{"compound": "Sn2La", "space_group": "P-3m1, #164", "system": "lattice fixed to that of SrSn2", "method": "PET-MAD-S 1.6 (machine-learned potential)", "remark": "without LO-TO splitting", "highest phonon wavenumber at q = 0 (without LO–TO splitting) [cm-1]": 146}
{"compound": "KBa2ReO6", "space_group": "Fm-3m", "method": "DFT (PBEsol)", "remark": "without LO-TO splitting", "highest phonon wavenumber at q = 0 (without LO–TO splitting) [cm-1]": 851}